At the DFT-r2SCAN level, a (001) slab of tetragonal intermetallic ZrBi [P4/nmm] (slab thickness = 18.8 Å) shows a mean distance to the nearest neighbour of 3.023 Å, a distance between the film's outermost nuclei of 17.04 Å and a shortest distance between two atoms of 3.010 Å.

At the vdW-DF2 level, tetragonal intermetallic Ba3Mg2Zn [P4/mmm] (remark: doubtful: it includes the strain energy of another functional's geometry) shows a formation energy of -0.2 eV/atom.